Within r2SCAN meta-GGA, Se2S in P21/c is found to have a volume of 29.5 Å^3/atom.
Li2PbTeO6 in R3 was studied in r2SCAN+rVV10, where its volume equals 10.8 Å^3/atom.
orthorhombic PtPdAg2S4 in Pbam was studied in r2SCAN meta-GGA, where its volume equals 19.3 Å^3/atom.
Within r2SCAN meta-GGA, hexagonal BeTi3B4C in P-6m2 is found to have a volume of 8.6 Å^3/atom.